{"formula": "Gd2Ru2RhAl9", "sg": "#63", "xc": "PBE+U", "volume [Å³/atom]": 17.1}
{"formula": "K5AgTe3", "sg": "#189", "case": "at 1 GPa", "xc": "DFT-PBEsol", "change in volume [%]": -8.103}
{"formula": "W2MoCrN4", "sg": "#164", "case": "uniaxial ε_[11-20] = +1.5%, ε_⊥ = 0", "xc": "DFT (r2SCAN)", "remark": "doubtful", "calculated band gap [eV]": 0.00}
{"formula": "BaPbTi2O6", "sg": "Fm-3m", "xc": "DFT-PBE", "density [g/cm³]": 6.968, "mean distance to the nearest neighbour [Å]": 2.164, "lattice constant a [Å]": 7.996, "mean distance from the Pb site to its 12 nearest neighbours [Å]": 2.827}
{"formula": "In4Te2SeS", "sg": "#156", "case": "+3% equibiaxial strain in (0001)", "xc": "PET-MAD-S 1.6+D3(BJ) (machine-learned potential)", "energy relative to the unstrained cell [meV/atom]": 12.69, "mean in-plane stress, positive in tension [GPa]": 2.060}
{"formula": "HfGeO4", "sg": "#113", "xc": "MACE-MPA-0 (machine-learned potential)", "shear modulus (Hill average) [GPa]": 99.79, "Young's modulus (Hill average) [GPa]": 254.2, "elastic constant C11 [GPa]": 239.8, "elastic constant C12 [GPa]": 153.1, "elastic constant C13 [GPa]": 129.7, "elastic constant C33 [GPa]": 408.2}
{"formula": "ZnB4Sn", "sg": "#47", "case": "at 16 GPa", "xc": "PW91", "density of states within about 0.2 eV of the Fermi level [states/eV per atom]": 0.158}
{"formula": "AuAlH4", "sg": "#65", "xc": "PBE+D3(BJ)", "density [g/cm³]": 6.201, "mean distance to the nearest neighbour [Å]": 1.639, "lattice constant a [Å]": 5.321, "lattice constant b [Å]": 6.901, "lattice constant c [Å]": 3.325, "mean distance from the Al site to its 2 nearest neighbours [Å]": 1.614}
{"formula": "ScAgC2", "sg": "#129", "xc": "PET-MAD-S 1.6 (machine-learned potential)", "volume [Å³/atom]": 12.9}
{"formula": "WSSe", "sg": "#160", "xc": "DFT (LDA)", "remark": "doubtful: it includes the strain energy of another functional's geometry", "formation energy [eV/atom]": -0.81}
{"formula": "FeCo9", "sg": "#187", "case": "uniaxial ε_[1-100] = +4.5%, ε_⊥ = 0", "xc": "DFT-PBE", "net magnetic moment [μB/atom]": 1.72}
{"formula": "FeCoPd", "sg": "#156", "xc": "SevenNet-0 (machine-learned potential)", "remark": "doubtful: it relaxed to a cell whose proportions differ from the given one's by over 8%", "elastic constant C11 [GPa]": 256.9, "elastic constant C12 [GPa]": 178.4, "elastic constant C13 [GPa]": 16.59, "elastic constant C33 [GPa]": 379.1, "elastic constant C44 [GPa]": -27.98}